Calculated properties

Task: estimate the HISS result for an O vacancy with 2 N in place of 2 O beside it near the interface of amorphous SiO2 on amorphous InGaZnO4 (1.2 Å into the amorphous InGaZnO4 from interface 2) (remark: one site in one model; a metastable level in HSE06; the glass itself may hold the carrier; the same calculation in HSE06 missed its lab check).
Answer: -1/-2 trap level above the valence band edge of amorphous InGaZnO4 2.95 eV